Relaxed structures from a DFT study of Ag at the Σ9 (114)[1-10] symmetric tilt grain boundary in fcc Rh

They can include metastable forms and reference structures, such as a clean host or a free molecule. Learned potentials proposed many of the starting structures, and made any amorphous part.

A slab (1 Ag and 215 Rh atoms, net moment 4.2 μB), relaxed in r2SCAN with the first 32 atoms held:
216
Lattice="10.7498 0 0 5.3749 11.4019 0 0 0 37.09" pbc="T T F"
Rh 3.36 7.096 17.914
Rh 6.048 7.096 17.914
Rh 8.735 7.096 17.914
Rh 11.423 7.096 17.914
Rh 2.017 0.627 18.522
Rh 4.704 0.627 18.522
Rh 7.391 0.627 18.522
Rh 10.079 0.627 18.522
Rh 4.704 5.004 19.015
Rh 7.391 5.004 19.015
Rh 10.079 5.004 19.015
Rh 12.767 5.004 19.015
Rh 4.704 8.548 19.587
Rh 7.391 8.548 19.587
Rh 10.079 8.548 19.587
Rh 12.767 8.548 19.587
Rh 3.36 2.859 19.709
Rh 6.048 2.859 19.709
Rh 8.735 2.859 19.709
Rh 11.423 2.859 19.709
Rh 6.048 10.693 20.263
Rh 8.735 10.693 20.263
Rh 11.423 10.693 20.263
Rh 14.11 10.693 20.263
Rh 3.36 6.315 20.772
Rh 6.048 6.315 20.772
Rh 8.735 6.315 20.772
Rh 11.423 6.315 20.772
Rh 2.017 1.376 21.355
Rh 4.704 1.376 21.355
Rh 7.391 1.376 21.355
Rh 10.079 1.376 21.355
Rh 3.361 5.947 6.498
Rh 6.048 5.947 6.498
Rh 8.736 5.947 6.498
Rh 11.423 5.947 6.498
Rh 3.36 3.238 7.383
Rh 6.048 3.238 7.383
Rh 8.735 3.238 7.383
Rh 11.423 3.238 7.383
Rh 4.704 7.885 7.695
Rh 7.391 7.885 7.695
Rh 10.079 7.885 7.695
Rh 12.766 7.885 7.695
Rh 2.017 0.884 7.955
Rh 4.704 0.884 7.955
Rh 7.391 0.884 7.955
Rh 10.079 0.884 7.955
Rh 4.705 5.326 8.581
Rh 7.392 5.326 8.581
Rh 10.079 5.326 8.581
Rh 12.767 5.326 8.581
Rh 6.048 9.922 8.885
Rh 8.736 9.922 8.885
Rh 11.423 9.922 8.885
Rh 14.111 9.922 8.885
Rh 2.017 2.854 9.572
Rh 4.705 2.854 9.572
Rh 7.392 2.854 9.572
Rh 10.079 2.854 9.572
Rh 6.049 7.318 9.897
Rh 8.736 7.318 9.897
Rh 11.423 7.318 9.897
Rh 14.111 7.318 9.897
Rh 2.017 0.31 10.415
Rh 4.705 0.31 10.415
Rh 7.392 0.31 10.415
Rh 10.079 0.31 10.415
Rh 3.361 4.776 10.81
Rh 6.048 4.776 10.81
Rh 8.736 4.776 10.81
Rh 11.423 4.776 10.81
Rh 4.705 9.211 11.216
Rh 7.393 9.211 11.215
Rh 10.08 9.211 11.216
Rh 12.767 9.211 11.215
Rh 3.361 2.223 11.752
Rh 6.048 2.223 11.752
Rh 8.736 2.223 11.752
Rh 11.423 2.223 11.752
Rh 4.704 6.69 12.118
Rh 7.392 6.69 12.118
Rh 10.079 6.69 12.118
Rh 12.767 6.69 12.118
Rh 6.048 11.081 12.632
Rh 8.736 11.081 12.632
Rh 11.423 11.081 12.632
Rh 14.11 11.081 12.632
Rh 2.017 4.149 13.04
Rh 4.705 4.149 13.04
Rh 7.392 4.149 13.04
Rh 10.079 4.149 13.04
Rh 6.048 8.592 13.502
Rh 8.736 8.592 13.502
Rh 11.423 8.592 13.503
Rh 14.111 8.592 13.502
Rh 2.017 1.558 13.975
Rh 4.704 1.558 13.975
Rh 7.392 1.558 13.975
Rh 10.079 1.558 13.975
Rh 3.36 6.081 14.351
Rh 6.047 6.081 14.351
Rh 8.735 6.08 14.351
Rh 11.422 6.08 14.351
Rh 7.393 10.46 14.943
Rh 10.08 10.46 14.943
Rh 12.767 10.46 14.943
Rh 15.455 10.46 14.943
Rh 3.361 3.476 15.217
Rh 6.048 3.476 15.217
Rh 8.736 3.476 15.217
Rh 11.423 3.476 15.217
Rh 4.704 7.988 15.782
Rh 7.391 7.988 15.781
Rh 10.079 7.988 15.782
Rh 12.766 7.988 15.782
Rh 0.673 0.943 16.233
Rh 3.361 0.943 16.233
Rh 6.048 0.944 16.233
Rh 8.735 0.943 16.233
Rh 4.704 5.368 16.478
Rh 7.391 5.368 16.478
Rh 10.079 5.368 16.479
Rh 12.766 5.368 16.478
Rh 2.017 2.934 17.414
Rh 4.704 2.934 17.415
Rh 7.392 2.934 17.415
Rh 10.079 2.934 17.414
Rh 6.047 9.838 17.378
Rh 8.734 9.836 17.382
Rh 11.422 9.837 17.38
Rh 14.11 9.836 17.383
Rh 2.016 4.139 21.916
Rh 4.704 4.14 21.918
Rh 7.391 4.14 21.919
Rh 10.078 4.138 21.915
Rh 6.048 8.629 21.881
Rh 8.736 8.629 21.877
Rh 11.423 8.629 21.876
Rh 14.11 8.629 21.877
Rh 6.047 11.06 22.808
Rh 8.736 11.061 22.808
Rh 11.422 11.061 22.808
Rh 14.108 11.061 22.808
Rh 10.08 6.648 23.067
Rh 12.765 6.648 23.068
Rh 4.704 6.651 23.067
Rh 7.391 6.651 23.067
Rh 3.361 2.277 23.474
Rh 6.048 2.279 23.473
Rh 8.734 2.277 23.473
Rh 11.423 2.278 23.472
Rh 4.697 9.174 24.085
Rh 7.397 9.174 24.085
Rh 10.082 9.169 24.079
Rh 12.763 9.17 24.08
Rh 3.362 4.751 24.344
Rh 6.048 4.754 24.347
Rh 8.734 4.751 24.344
Rh 11.423 4.753 24.349
Rh 2.018 0.365 24.933
Rh 4.707 0.361 24.934
Rh 7.389 0.361 24.935
Rh 10.078 0.365 24.933
Rh 6.047 7.27 25.336
Rh 8.739 7.267 25.34
Rh 11.422 7.272 25.347
Rh 14.106 7.267 25.34
Rh 2.017 2.873 25.75
Rh 10.079 2.873 25.75
Rh 4.706 2.874 25.751
Rh 7.39 2.874 25.752
Rh 6.048 9.844 26.273
Rh 8.738 9.843 26.274
Rh 11.422 9.846 26.285
Rh 14.106 9.843 26.274
Rh 4.704 5.375 26.625
Rh 7.39 5.375 26.625
Rh 10.074 5.366 26.625
Rh 12.77 5.366 26.626
Rh 0.673 0.96 27.144
Rh 3.367 0.954 27.147
Rh 8.729 0.954 27.147
Rh 6.048 0.949 27.165
Rh 4.705 7.887 27.561
Rh 7.388 7.886 27.561
Rh 10.077 7.889 27.573
Rh 12.765 7.889 27.572
Rh 3.362 3.467 27.981
Rh 6.047 3.462 27.991
Rh 8.733 3.467 27.981
Rh 11.422 3.47 27.981
Rh 7.4 10.461 28.46
Rh 10.088 10.462 28.51
Rh 12.758 10.462 28.51
Rh 15.445 10.461 28.46
Rh 3.361 6.042 28.923
Rh 6.048 6.038 28.916
Rh 8.735 6.041 28.923
Rh 11.423 6.026 28.916
Rh 2.017 1.634 29.414
Rh 4.689 1.628 29.392
Rh 7.408 1.628 29.391
Rh 10.08 1.634 29.414
Rh 11.422 8.527 29.724
Rh 6.048 8.573 29.717
Rh 8.729 8.572 29.717
Rh 14.117 8.572 29.717
Rh 2.019 4.144 30.101
Rh 7.389 4.15 30.107
Rh 10.077 4.144 30.101
Rh 4.707 4.15 30.106
Rh 6.048 11.116 30.573
Rh 8.653 11.105 30.599
Rh 14.192 11.105 30.599
Ag 11.423 11.089 30.912

A slab (1 Ag and 215 Rh atoms, net moment 3 μB), relaxed in r2SCAN with the first 32 atoms held:
216
Lattice="10.7498 0 0 5.3749 11.4019 0 0 0 37.09" pbc="T T F"
Rh 3.36 7.096 17.914
Rh 6.048 7.096 17.914
Rh 8.735 7.096 17.914
Rh 11.423 7.096 17.914
Rh 2.017 0.627 18.522
Rh 4.704 0.627 18.522
Rh 7.391 0.627 18.522
Rh 10.079 0.627 18.522
Rh 4.704 5.004 19.015
Rh 7.391 5.004 19.015
Rh 10.079 5.004 19.015
Rh 12.767 5.004 19.015
Rh 4.704 8.548 19.587
Rh 7.391 8.548 19.587
Rh 10.079 8.548 19.587
Rh 12.767 8.548 19.587
Rh 3.36 2.859 19.709
Rh 6.048 2.859 19.709
Rh 8.735 2.859 19.709
Rh 11.423 2.859 19.709
Rh 6.048 10.693 20.263
Rh 8.735 10.693 20.263
Rh 11.423 10.693 20.263
Rh 14.11 10.693 20.263
Rh 3.36 6.315 20.772
Rh 6.048 6.315 20.772
Rh 8.735 6.315 20.772
Rh 11.423 6.315 20.772
Rh 2.017 1.376 21.355
Rh 4.704 1.376 21.355
Rh 7.391 1.376 21.355
Rh 10.079 1.376 21.355
Rh 3.355 5.981 6.507
Rh 6.049 5.967 6.503
Rh 8.742 5.982 6.507
Rh 11.423 6.059 6.5
Ag 11.423 3.21 7.042
Rh 6.048 3.234 7.393
Rh 3.442 3.254 7.376
Rh 8.655 3.253 7.377
Rh 4.711 7.902 7.701
Rh 7.385 7.903 7.701
Rh 10.068 7.919 7.707
Rh 12.778 7.919 7.708
Rh 2.028 0.795 7.984
Rh 10.07 0.795 7.984
Rh 4.7 0.884 7.964
Rh 7.398 0.884 7.964
Rh 4.702 5.335 8.583
Rh 7.395 5.335 8.583
Rh 10.081 5.324 8.566
Rh 12.767 5.324 8.566
Rh 6.049 9.923 8.899
Rh 8.735 9.94 8.893
Rh 11.424 9.926 8.901
Rh 14.111 9.94 8.893
Rh 2.004 2.842 9.535
Rh 10.093 2.842 9.535
Rh 4.699 2.855 9.583
Rh 7.399 2.855 9.583
Rh 6.049 7.316 9.901
Rh 8.737 7.328 9.898
Rh 11.424 7.318 9.895
Rh 14.111 7.328 9.898
Rh 2.014 0.313 10.441
Rh 4.704 0.314 10.429
Rh 7.393 0.314 10.429
Rh 10.083 0.314 10.441
Rh 3.35 4.771 10.799
Rh 6.048 4.776 10.807
Rh 8.747 4.77 10.799
Rh 11.423 4.763 10.781
Rh 4.703 9.204 11.227
Rh 7.395 9.204 11.227
Rh 10.082 9.212 11.222
Rh 12.766 9.213 11.222
Rh 11.423 2.236 11.741
Rh 3.359 2.227 11.754
Rh 6.048 2.227 11.754
Rh 8.738 2.227 11.754
Rh 4.702 6.686 12.117
Rh 7.394 6.685 12.117
Rh 10.082 6.687 12.114
Rh 12.764 6.688 12.114
Rh 6.048 11.079 12.639
Rh 8.735 11.077 12.641
Rh 11.423 11.08 12.64
Rh 14.112 11.077 12.641
Rh 2.017 4.152 13.037
Rh 4.704 4.154 13.037
Rh 7.393 4.154 13.038
Rh 10.081 4.152 13.037
Rh 6.048 8.588 13.506
Rh 8.738 8.589 13.507
Rh 11.423 8.591 13.507
Rh 14.109 8.589 13.507
Rh 2.014 1.56 13.974
Rh 4.697 1.564 13.966
Rh 7.399 1.564 13.966
Rh 10.082 1.56 13.975
Rh 11.423 6.08 14.35
Rh 3.359 6.081 14.35
Rh 6.048 6.081 14.352
Rh 8.736 6.081 14.35
Rh 7.393 10.459 14.948
Rh 10.081 10.461 14.947
Rh 12.767 10.461 14.948
Rh 15.455 10.459 14.948
Rh 3.359 3.478 15.216
Rh 6.048 3.475 15.214
Rh 8.737 3.478 15.216
Rh 11.423 3.477 15.216
Rh 4.704 7.987 15.784
Rh 7.391 7.987 15.784
Rh 10.079 7.988 15.784
Rh 12.766 7.988 15.784
Rh 0.673 0.943 16.235
Rh 3.361 0.944 16.233
Rh 6.048 0.945 16.226
Rh 8.735 0.944 16.233
Rh 4.704 5.368 16.478
Rh 7.391 5.368 16.478
Rh 10.079 5.37 16.478
Rh 12.766 5.37 16.478
Rh 2.017 2.935 17.414
Rh 4.704 2.935 17.412
Rh 7.392 2.935 17.412
Rh 10.079 2.935 17.415
Rh 6.047 9.838 17.381
Rh 8.735 9.837 17.384
Rh 11.422 9.841 17.383
Rh 14.11 9.837 17.385
Rh 2.016 4.139 21.918
Rh 4.703 4.139 21.918
Rh 7.391 4.139 21.918
Rh 10.078 4.139 21.918
Rh 6.048 8.629 21.876
Rh 8.735 8.629 21.875
Rh 11.423 8.629 21.876
Rh 14.11 8.629 21.876
Rh 6.047 11.062 22.809
Rh 8.735 11.062 22.809
Rh 11.422 11.061 22.809
Rh 14.109 11.062 22.809
Rh 4.704 6.648 23.067
Rh 7.391 6.648 23.067
Rh 10.079 6.648 23.067
Rh 12.766 6.648 23.067
Rh 3.36 2.279 23.473
Rh 6.047 2.279 23.473
Rh 8.735 2.279 23.473
Rh 11.422 2.279 23.473
Rh 4.704 9.17 24.077
Rh 7.391 9.17 24.077
Rh 10.079 9.17 24.077
Rh 12.766 9.17 24.077
Rh 6.048 4.753 24.35
Rh 8.736 4.753 24.35
Rh 3.361 4.753 24.35
Rh 11.423 4.753 24.35
Rh 2.016 0.363 24.935
Rh 4.704 0.363 24.935
Rh 7.391 0.363 24.935
Rh 10.079 0.363 24.935
Rh 6.048 7.27 25.341
Rh 8.735 7.27 25.34
Rh 11.422 7.27 25.341
Rh 14.11 7.27 25.34
Rh 2.016 2.875 25.753
Rh 4.704 2.875 25.753
Rh 7.391 2.875 25.753
Rh 10.079 2.875 25.753
Rh 6.048 9.843 26.273
Rh 8.735 9.843 26.273
Rh 11.422 9.843 26.273
Rh 14.11 9.843 26.273
Rh 4.704 5.375 26.63
Rh 7.391 5.375 26.63
Rh 10.078 5.375 26.63
Rh 12.766 5.375 26.63
Rh 0.673 0.959 27.148
Rh 3.36 0.959 27.148
Rh 6.048 0.959 27.148
Rh 8.735 0.959 27.148
Rh 4.703 7.888 27.569
Rh 7.39 7.888 27.569
Rh 10.078 7.888 27.569
Rh 12.765 7.888 27.569
Rh 3.36 3.464 27.984
Rh 6.047 3.464 27.984
Rh 8.735 3.464 27.984
Rh 11.422 3.464 27.984
Rh 7.392 10.46 28.474
Rh 10.079 10.46 28.474
Rh 12.767 10.46 28.474
Rh 15.454 10.46 28.474
Rh 3.36 6.038 28.925
Rh 6.048 6.038 28.925
Rh 8.735 6.038 28.925
Rh 11.423 6.038 28.925
Rh 2.017 1.624 29.427
Rh 4.705 1.624 29.427
Rh 7.392 1.624 29.427
Rh 10.08 1.624 29.427
Rh 6.048 8.569 29.725
Rh 8.736 8.569 29.725
Rh 11.423 8.569 29.725
Rh 14.11 8.569 29.725
Rh 2.017 4.142 30.102
Rh 4.704 4.142 30.102
Rh 7.391 4.142 30.102
Rh 10.079 4.142 30.102
Rh 6.048 11.108 30.589
Rh 8.735 11.108 30.589
Rh 11.423 11.108 30.589
Rh 14.11 11.108 30.589

A slab (1 Ag and 215 Rh atoms, net moment 5.2 μB), relaxed in r2SCAN with the first 32 atoms held:
216
Lattice="10.7498 0 0 5.3749 11.4019 0 0 0 37.09" pbc="T T F"
Rh 3.36 7.096 17.914
Rh 6.048 7.096 17.914
Rh 8.735 7.096 17.914
Rh 11.423 7.096 17.914
Rh 2.017 0.627 18.522
Rh 4.704 0.627 18.522
Rh 7.391 0.627 18.522
Rh 10.079 0.627 18.522
Rh 4.704 5.004 19.015
Rh 7.391 5.004 19.015
Rh 10.079 5.004 19.015
Rh 12.767 5.004 19.015
Rh 4.704 8.548 19.587
Rh 7.391 8.548 19.587
Rh 10.079 8.548 19.587
Rh 12.767 8.548 19.587
Rh 3.36 2.859 19.709
Rh 6.048 2.859 19.709
Rh 8.735 2.859 19.709
Rh 11.423 2.859 19.709
Rh 6.048 10.693 20.263
Rh 8.735 10.693 20.263
Rh 11.423 10.693 20.263
Rh 14.11 10.693 20.263
Rh 3.36 6.315 20.772
Rh 6.048 6.315 20.772
Rh 8.735 6.315 20.772
Rh 11.423 6.315 20.772
Rh 2.017 1.376 21.355
Rh 4.704 1.376 21.355
Rh 7.391 1.376 21.355
Rh 10.079 1.376 21.355
Rh 3.361 5.946 6.498
Rh 6.048 5.946 6.498
Rh 8.736 5.946 6.498
Rh 11.423 5.946 6.498
Rh 3.361 3.239 7.383
Rh 6.048 3.239 7.383
Rh 8.736 3.239 7.383
Rh 11.423 3.239 7.383
Rh 4.704 7.884 7.696
Rh 7.391 7.884 7.696
Rh 10.079 7.884 7.696
Rh 12.766 7.884 7.696
Rh 2.018 0.885 7.955
Rh 4.706 0.885 7.955
Rh 7.393 0.885 7.955
Rh 10.081 0.885 7.955
Rh 4.705 5.326 8.582
Rh 7.392 5.326 8.582
Rh 10.08 5.326 8.582
Rh 12.767 5.326 8.582
Rh 6.049 9.922 8.886
Rh 8.736 9.922 8.886
Rh 11.423 9.922 8.886
Rh 14.111 9.922 8.886
Rh 2.017 2.854 9.573
Rh 4.705 2.854 9.573
Rh 7.392 2.854 9.573
Rh 10.079 2.854 9.573
Rh 6.049 7.318 9.898
Rh 8.736 7.318 9.898
Rh 11.424 7.318 9.898
Rh 14.111 7.318 9.898
Rh 2.017 0.31 10.415
Rh 4.704 0.31 10.415
Rh 7.392 0.31 10.415
Rh 10.079 0.31 10.415
Rh 3.361 4.776 10.811
Rh 6.048 4.776 10.811
Rh 8.736 4.776 10.811
Rh 11.423 4.776 10.811
Rh 4.705 9.211 11.216
Rh 7.393 9.212 11.216
Rh 10.08 9.212 11.216
Rh 12.767 9.211 11.216
Rh 3.361 2.223 11.752
Rh 6.048 2.223 11.752
Rh 8.736 2.223 11.752
Rh 11.423 2.223 11.752
Rh 4.705 6.691 12.119
Rh 7.392 6.691 12.119
Rh 10.079 6.691 12.119
Rh 12.767 6.691 12.119
Rh 6.048 11.081 12.632
Rh 8.736 11.081 12.632
Rh 11.423 11.081 12.632
Rh 14.11 11.081 12.632
Rh 2.017 4.149 13.04
Rh 4.705 4.149 13.04
Rh 7.392 4.149 13.04
Rh 10.079 4.149 13.04
Rh 6.048 8.592 13.503
Rh 8.736 8.592 13.503
Rh 11.423 8.592 13.503
Rh 14.111 8.592 13.503
Rh 2.017 1.558 13.975
Rh 4.704 1.558 13.975
Rh 7.392 1.558 13.975
Rh 10.079 1.558 13.975
Rh 3.36 6.081 14.351
Rh 6.048 6.081 14.351
Rh 8.735 6.081 14.351
Rh 11.422 6.081 14.351
Rh 7.393 10.46 14.943
Rh 10.08 10.46 14.943
Rh 12.767 10.46 14.944
Rh 15.455 10.46 14.944
Rh 3.361 3.476 15.217
Rh 6.048 3.476 15.217
Rh 8.736 3.476 15.217
Rh 11.423 3.476 15.217
Rh 4.704 7.988 15.782
Rh 7.391 7.989 15.782
Rh 10.079 7.988 15.782
Rh 12.766 7.988 15.782
Rh 0.673 0.943 16.234
Rh 3.361 0.943 16.233
Rh 6.048 0.943 16.234
Rh 8.736 0.943 16.234
Rh 4.704 5.369 16.478
Rh 7.391 5.368 16.478
Rh 10.079 5.369 16.479
Rh 12.766 5.368 16.478
Rh 2.017 2.934 17.414
Rh 4.705 2.935 17.415
Rh 7.392 2.934 17.414
Rh 10.079 2.935 17.415
Rh 6.047 9.837 17.382
Rh 8.735 9.837 17.382
Rh 11.422 9.837 17.38
Rh 14.109 9.837 17.38
Rh 2.016 4.138 21.916
Rh 4.703 4.138 21.918
Rh 7.391 4.14 21.914
Rh 10.078 4.138 21.919
Rh 6.048 8.628 21.875
Rh 8.735 8.628 21.876
Rh 11.422 8.629 21.875
Rh 14.111 8.629 21.876
Rh 6.049 11.061 22.809
Rh 8.733 11.061 22.809
Rh 11.418 11.064 22.813
Rh 14.113 11.064 22.813
Rh 4.703 6.645 23.064
Rh 7.391 6.648 23.068
Rh 10.079 6.646 23.064
Rh 12.766 6.646 23.066
Rh 3.359 2.279 23.476
Rh 6.048 2.282 23.473
Rh 8.734 2.283 23.473
Rh 11.423 2.279 23.476
Rh 4.706 9.165 24.075
Rh 7.391 9.171 24.079
Rh 10.077 9.165 24.075
Rh 12.766 9.168 24.075
Rh 6.049 4.752 24.35
Rh 8.735 4.752 24.35
Rh 3.359 4.75 24.352
Rh 11.424 4.75 24.351
Rh 2.017 0.369 24.937
Rh 4.708 0.364 24.93
Rh 7.392 0.363 24.933
Rh 10.075 0.364 24.929
Rh 6.045 7.263 25.338
Rh 8.738 7.262 25.338
Rh 11.422 7.269 25.337
Rh 14.11 7.269 25.337
Rh 2.016 2.874 25.774
Rh 4.702 2.874 25.756
Rh 7.391 2.871 25.758
Rh 10.08 2.874 25.757
Rh 6.053 9.85 26.269
Rh 8.73 9.849 26.27
Rh 11.419 9.846 26.269
Rh 14.113 9.846 26.269
Rh 4.704 5.369 26.63
Rh 7.391 5.372 26.635
Rh 10.078 5.369 26.631
Rh 12.766 5.377 26.63
Rh 6.042 0.956 27.14
Rh 8.74 0.956 27.14
Rh 0.68 0.964 27.155
Rh 3.353 0.964 27.155
Rh 4.705 7.895 27.552
Rh 7.39 7.889 27.564
Rh 10.076 7.895 27.552
Rh 12.765 7.898 27.558
Rh 3.363 3.471 28.002
Rh 6.044 3.454 27.991
Rh 8.738 3.454 27.991
Rh 11.419 3.471 28.002
Rh 7.392 10.476 28.486
Rh 10.065 10.469 28.469
Rh 12.766 10.462 28.465
Rh 15.467 10.468 28.469
Rh 6.052 6.039 28.922
Rh 8.731 6.039 28.922
Rh 3.377 6.068 28.913
Rh 11.406 6.068 28.913
Rh 4.749 1.598 29.428
Rh 7.392 1.611 29.437
Rh 10.035 1.596 29.427
Ag 2.017 1.672 29.725
Rh 6.05 8.545 29.718
Rh 8.734 8.545 29.718
Rh 11.422 8.573 29.714
Rh 14.112 8.572 29.714
Rh 7.392 4.145 30.099
Rh 4.695 4.155 30.098
Rh 10.088 4.155 30.098
Rh 12.766 4.297 30.113
Rh 11.427 11.076 30.598
Rh 14.105 11.076 30.599
Rh 6.012 10.949 30.654
Rh 8.771 10.948 30.655

A slab (1 Ag and 216 Rh atoms, net moment 4.2 μB), relaxed in r2SCAN with the first 32 atoms held:
217
Lattice="10.7498 0 0 5.3749 11.4019 0 0 0 37.09" pbc="T T F"
Rh 3.36 7.096 17.914
Rh 6.048 7.096 17.914
Rh 8.735 7.096 17.914
Rh 11.423 7.096 17.914
Rh 2.017 0.627 18.522
Rh 4.704 0.627 18.522
Rh 7.391 0.627 18.522
Rh 10.079 0.627 18.522
Rh 4.704 5.004 19.015
Rh 7.391 5.004 19.015
Rh 10.079 5.004 19.015
Rh 12.767 5.004 19.015
Rh 4.704 8.548 19.587
Rh 7.391 8.548 19.587
Rh 10.079 8.548 19.587
Rh 12.767 8.548 19.587
Rh 3.36 2.859 19.709
Rh 6.048 2.859 19.709
Rh 8.735 2.859 19.709
Rh 11.423 2.859 19.709
Rh 6.048 10.693 20.263
Rh 8.735 10.693 20.263
Rh 11.423 10.693 20.263
Rh 14.11 10.693 20.263
Rh 3.36 6.315 20.772
Rh 6.048 6.315 20.772
Rh 8.735 6.315 20.772
Rh 11.423 6.315 20.772
Rh 2.017 1.376 21.355
Rh 4.704 1.376 21.355
Rh 7.391 1.376 21.355
Rh 10.079 1.376 21.355
Rh 3.361 5.946 6.498
Rh 6.048 5.946 6.498
Rh 8.736 5.946 6.498
Rh 11.423 5.946 6.498
Rh 3.36 3.239 7.384
Rh 6.048 3.239 7.384
Rh 8.735 3.239 7.384
Rh 11.423 3.239 7.384
Rh 4.704 7.884 7.696
Rh 7.391 7.884 7.696
Rh 10.079 7.884 7.696
Rh 12.766 7.884 7.696
Rh 2.017 0.885 7.955
Rh 4.704 0.885 7.955
Rh 7.392 0.885 7.955
Rh 10.079 0.885 7.955
Rh 4.705 5.326 8.582
Rh 7.392 5.326 8.582
Rh 10.079 5.326 8.582
Rh 12.767 5.326 8.582
Rh 6.048 9.922 8.886
Rh 8.736 9.922 8.886
Rh 11.423 9.922 8.886
Rh 14.111 9.922 8.886
Rh 2.017 2.854 9.573
Rh 4.705 2.854 9.573
Rh 7.392 2.854 9.573
Rh 10.079 2.854 9.573
Rh 6.048 7.318 9.898
Rh 8.736 7.318 9.898
Rh 11.423 7.318 9.898
Rh 14.111 7.318 9.898
Rh 2.017 0.31 10.415
Rh 4.704 0.31 10.415
Rh 7.392 0.31 10.415
Rh 10.079 0.31 10.415
Rh 3.361 4.776 10.811
Rh 6.048 4.776 10.811
Rh 8.736 4.776 10.811
Rh 11.423 4.776 10.811
Rh 4.705 9.211 11.216
Rh 7.393 9.211 11.216
Rh 10.08 9.211 11.216
Rh 12.767 9.211 11.216
Rh 3.361 2.223 11.753
Rh 6.048 2.223 11.753
Rh 8.736 2.223 11.753
Rh 11.423 2.223 11.753
Rh 4.704 6.691 12.119
Rh 7.392 6.691 12.119
Rh 10.079 6.691 12.119
Rh 12.767 6.691 12.119
Rh 6.048 11.081 12.633
Rh 8.736 11.081 12.633
Rh 11.423 11.081 12.633
Rh 14.11 11.081 12.633
Rh 2.017 4.149 13.04
Rh 4.705 4.149 13.04
Rh 7.392 4.149 13.04
Rh 10.079 4.149 13.04
Rh 6.048 8.592 13.503
Rh 8.736 8.592 13.503
Rh 11.423 8.592 13.503
Rh 14.111 8.592 13.503
Rh 2.017 1.558 13.975
Rh 4.704 1.558 13.975
Rh 7.392 1.558 13.975
Rh 10.079 1.558 13.975
Rh 3.36 6.081 14.351
Rh 6.047 6.081 14.351
Rh 8.735 6.081 14.351
Rh 11.422 6.081 14.351
Rh 7.393 10.46 14.944
Rh 10.08 10.46 14.944
Rh 12.767 10.46 14.944
Rh 15.455 10.46 14.944
Rh 3.361 3.476 15.217
Rh 6.048 3.476 15.217
Rh 8.736 3.476 15.217
Rh 11.423 3.476 15.217
Rh 4.704 7.988 15.782
Rh 7.391 7.989 15.782
Rh 10.079 7.988 15.782
Rh 12.766 7.989 15.782
Rh 0.673 0.943 16.234
Rh 3.361 0.943 16.234
Rh 6.048 0.943 16.234
Rh 8.736 0.943 16.234
Rh 4.704 5.368 16.478
Rh 7.391 5.369 16.478
Rh 10.079 5.368 16.479
Rh 12.766 5.369 16.478
Rh 2.017 2.934 17.415
Rh 4.704 2.934 17.415
Rh 7.392 2.935 17.414
Rh 10.079 2.935 17.415
Rh 6.047 9.837 17.381
Rh 8.735 9.837 17.382
Rh 11.422 9.837 17.382
Rh 14.109 9.837 17.382
Rh 2.016 4.138 21.914
Rh 4.702 4.141 21.921
Rh 7.391 4.134 21.902
Rh 10.079 4.141 21.923
Rh 6.048 8.629 21.876
Rh 8.735 8.629 21.876
Rh 11.423 8.629 21.876
Rh 14.11 8.629 21.876
Rh 6.047 11.061 22.808
Rh 8.735 11.061 22.809
Rh 11.423 11.061 22.809
Rh 14.108 11.062 22.809
Rh 4.704 6.649 23.068
Rh 7.391 6.648 23.069
Rh 10.078 6.649 23.068
Rh 12.766 6.648 23.068
Rh 3.36 2.279 23.473
Rh 6.047 2.279 23.475
Rh 8.736 2.279 23.475
Rh 11.423 2.279 23.472
Rh 4.703 9.17 24.078
Rh 7.391 9.17 24.078
Rh 10.08 9.17 24.078
Rh 12.766 9.17 24.078
Rh 3.362 4.753 24.347
Rh 6.05 4.752 24.346
Rh 8.733 4.752 24.346
Rh 11.421 4.753 24.347
Rh 2.016 0.363 24.933
Rh 4.704 0.363 24.935
Rh 7.391 0.361 24.936
Rh 10.078 0.363 24.935
Rh 6.047 7.268 25.338
Rh 8.735 7.268 25.338
Rh 11.424 7.271 25.343
Rh 14.108 7.271 25.343
Rh 2.016 2.876 25.75
Rh 4.707 2.877 25.75
Rh 7.391 2.874 25.749
Rh 10.076 2.876 25.75
Rh 6.047 9.843 26.273
Rh 8.735 9.843 26.273
Rh 11.422 9.842 26.276
Rh 14.11 9.842 26.276
Rh 4.7 5.377 26.636
Rh 7.391 5.373 26.628
Rh 10.082 5.377 26.636
Rh 12.766 5.374 26.624
Rh 0.675 0.962 27.143
Rh 3.358 0.962 27.143
Rh 6.047 0.96 27.148
Rh 8.736 0.96 27.148
Rh 4.705 7.889 27.571
Rh 7.39 7.886 27.568
Rh 10.075 7.889 27.571
Rh 12.765 7.889 27.578
Rh 3.361 3.461 27.982
Rh 6.047 3.464 27.986
Rh 8.734 3.464 27.986
Rh 11.421 3.46 27.982
Rh 7.392 10.457 28.472
Rh 10.077 10.463 28.476
Rh 12.766 10.465 28.477
Rh 15.456 10.463 28.476
Rh 3.386 6.023 28.904
Rh 6.055 6.035 28.926
Rh 8.727 6.035 28.927
Rh 11.396 6.023 28.904
Rh 2.017 1.62 29.422
Rh 4.705 1.623 29.426
Rh 7.392 1.628 29.43
Rh 10.079 1.623 29.426
Rh 6.051 8.57 29.729
Rh 8.732 8.57 29.729
Rh 11.41 8.592 29.736
Rh 14.123 8.592 29.736
Rh 2.017 4.109 30.118
Rh 4.703 4.138 30.111
Rh 7.391 4.137 30.106
Rh 10.079 4.138 30.11
Rh 6.05 11.11 30.59
Rh 8.733 11.11 30.59
Rh 11.42 11.119 30.594
Rh 14.113 11.119 30.594
Ag 12.766 6.664 31.216
